Calculated properties

Task: estimate the a photodiode's simulation (drift-diffusion, with HSE06's gap and AMSET on r2SCAN's bands) result for Ga5P3Se3 [Pmc21] (wavelength: 430, thickness: 400, diameter: 20, bias: 0.8, gap: HSE06, bands: semilocal).
Answer: photodiode bandwidth 28.61 GHz, quantum efficiency at 430 nm 88 %, bandwidth-efficiency product 25.07 GHz and saturation current density 6342.0 A/cm²

Task: estimate the r2SCAN result for W3Si2 [I4/mmm, tetragonal].
Answer: density 14.01 g/cm³, energy above competing phases 33 meV/atom, cohesive energy 6.81 eV/atom and states at Fermi level 0.38 per eV per atom

Task: estimate the r2SCAN+U result for Cr3Fe2Ag4Li3O16 [Cm, monoclinic].
Answer: formation energy -1.43 eV/atom

Q: What does r2SCAN give for Li5Ge3 [P63/mcm]?
A: The formation energy is -0.24 eV/atom.

Q: What does r2SCAN give for the (100) surface of MnSnN2 [Pna21]?
A: The surface energy is 1.14 J/m2.

Q: What does r2SCAN+rVV10 give for Bi3Pb4 [I-43d, cubic]?
A: The density is 10.73 g/cm³, the energy above competing phases is 14 meV/atom, the cohesive energy is 2.85 eV/atom and the states at Fermi level is 0.55 per eV per atom.

Q: What does r2SCAN+rVV10 give for Be2PoTe [P3m1, trigonal]?
A: The magnetic moment is 0.00 μB/atom.

Q: What does r2SCAN+rVV10 give for FeBa2SbS5 [Pnma, orthorhombic]?
A: The bulk modulus is 34 GPa.

Q: What does PBEsol give for ScSiS [P3m1, trigonal] (wavelength: 633, thickness: 10)?
A: The least plasma energy over polarisations is 0.80 eV, the ratio of the second-greatest to the greatest of the three principal plasma energies is 1, the reflectance at 633 nm is 23 %, the plasmonic quality −ε1/ε2 at 633 nm is 0.00, the lightness L* is 56 and the redness a* is 3.

Task: estimate the Boltzmann equation in r2SCAN+U, with Sr's mass set to 137.3 result for Sr7Mn4O15 [P21/c] (temperature: 300, mass of: Sr, mass: 137.3) (remark: without scattering by spins).
Answer: mean lattice thermal conductivity at 300 K by the Boltzmann equation in r2SCAN+U, with one element's mass changed 1.42 W/(m K), lattice thermal conductivity in its best direction at 300 K by the Boltzmann equation in r2SCAN+U, with one element's mass changed 1.54 W/(m K), lattice thermal conductivity in its worst direction at 300 K by the Boltzmann equation in r2SCAN+U, with one element's mass changed 1.27 W/(m K), ratio of the best direction's lattice thermal conductivity to the worst's at 300 K by the Boltzmann equation in r2SCAN+U, with one element's mass changed 1.21, mean lattice thermal conductivity with one isotope of each element at 300 K by the Boltzmann equation in r2SCAN+U, with one element's mass changed 1.43 W/(m K) and lattice thermal conductivity along a at 300 K by the Boltzmann equation in r2SCAN+U, with one element's mass changed 1.27 W/(m K)

Q: What does r2SCAN give for NbHfONS2 [P2_1, monoclinic]?
A: The magnetic moment is 0.00 μB/atom.

Task: estimate the r2SCAN result for filled skutterudite Ru4BaP12.
Answer: density 5.65 g/cm³, energy above competing phases 32 meV/atom, cohesive energy 4.66 eV/atom and states at Fermi level 0.21 per eV per atom

Q: What does HSE06 give for ordered Sn0.25Ge0.75B3 [Ima2, orthorhombic]?
A: The magnetic moment is 0.00 μB/atom.

Q: What does TASK give for Al2GaAs3 [P6_3mc, hexagonal]?
A: The calculated excess of the least direct gap over the band gap in TASK is 0.00 eV.

Q: What does r2SCAN give for AlBe4Fe [F-43m, cubic]?
A: The density is 3.62 g/cm³, the energy above competing phases is -50 meV/atom and the states at Fermi level is 0.26 per eV per atom.

Q: What does HSE06 give for Ag3Pb2Ge3As6 [I-43m]?
A: The calculated least direct gap is 0.83 eV.

Q: What does a photodiode's simulation (drift-diffusion from r2SCAN+rVV10 and HSE06, with an input set by hand) give for Zn2BaSe3 [Pmn2_1, orthorhombic] (wavelength: 355, thickness: 2000, diameter: 80, bias: 5, gap: HSE06, bands: semilocal, shift: 0.9) (remark: with an input set by hand)?
A: The photodiode bandwidth is 4.21 GHz, the quantum efficiency at 355 nm is 100 %, the bandwidth-efficiency product is 4.19 GHz and the saturation current density is 477.6 A/cm².

Q: What does r2SCAN give for GaSrP [Pnma, orthorhombic]?
A: The bulk modulus is 36 GPa.

Task: estimate the r2SCAN+rVV10 result for CdNaBS3 [Cc, monoclinic].
Answer: magnetic moment 0.00 μB/atom

Task: estimate the r2SCAN+rVV10 result for Ge2OsTe2 [P2_1/c, monoclinic].
Answer: magnetic moment 0.00 μB/atom

Task: estimate the r2SCAN result for Bi2AgSm [P4/nmm, tetragonal].
Answer: formation energy -0.58 eV/atom

Task: estimate the r2SCAN+U result for MnMgSrO3 [Imm2, orthorhombic].
Answer: shear modulus 64 GPa and Young's modulus 162 GPa

Task: estimate the HSE06 result for GST-124 [C2/m, monoclinic].
Answer: calculated band gap 0.68 eV

Q: What does r2SCAN give for ZnMgSrN2 [C2/m, monoclinic]?
A: The formation energy is -0.55 eV/atom.